Calculated properties

PBEsol gives CeNaSe2 [R-3m] a maximum local spin moment of 0.927 μ_B.
HISS gives MoNa2Br6 [R-3] (uniaxial strain ∥ [11-20]: -4.5%) a maximum local spin moment of 1.690 μ_B.
B3PW91 predicts that InNa2Gd3S6 [C2/m] has a maximum local spin moment of 6.854 μ_B.
r2SCAN gives Mn2Ge2STe3 [R3m] (remark: not the ground state) a maximum local spin moment of 4.568 μ_B.
r2SCAN+rVV10 predicts that NiPSe3 [C2/m] ((001) in-plane biaxial strain of +2.4%) (remark: not the ground state) has a maximum local spin moment of 1.383 μ_B, an elastic strain energy of 11.81 meV per atom and a ⟨σ∥⟩ (tension positive) of 3.509 GPa.
HSE06 gives Zr2FeLiO6 [R3] a maximum local spin moment of 4.189 μ_B.
vdW-DF2 gives CoPt3O6 [Cmmm] (remark: not the ground state) a maximum local spin moment of 2.589 μ_B.
Experiment gives unstrained FeBiO3 (R3c) an ordered moment of 3.8 μB (for Fe, approximate). PBEsol predicts that R-phase FeBiO3 ((0001) in-plane biaxial strain of -1%) has a maximum local spin moment of 3.502 μ_B, an elastic strain energy of 2.361 meV per atom and a ⟨σ∥⟩ (tension positive) of -3.151 GPa.
r2SCAN+SOC predicts that InZnAgMn [P4mm] has a maximum local spin moment of 3.723 μ_B and a magnitude of the largest atomic orbital magnetic moment of 0.006 μ_B.
HISS gives ZrNb2ReS8 [P3m1] (-1.6% biaxial strain in the (0001) plane) a maximum local spin moment of 0.651 μ_B.
r2SCAN+rVV10 gives Mg3Mn3Se4Te2 [P3m1] (on the lattice of Mg3Zn3Se4Te2) a maximum local spin moment of 4.479 μ_B.
HSE06 predicts that Mn5S2Te3 [R3m] (cell parameters taken from Zn5S2Te3) has a maximum local spin moment of 4.580 μ_B.
r2SCAN gives Mn4ZnSSeTe3 [Cm] (remark: not the ground state) a maximum local spin moment of 4.546 μ_B.
PBEsol0 gives LiFeF6 [R-3] (+5.4% shear strain between [0001] and [11-20]) a maximum local spin moment of 2.549 μ_B, an elastic strain energy of 1.993 meV per atom and a shear stress of 1.000 GPa.
LDA gives ZnCu2Mg3O6 [Pm] (remark: doubtful) a maximum local spin moment of 0.001 μ_B.
DSH predicts that MnCd2Cl6 [P-31m] has a maximum local spin moment of 4.674 μ_B.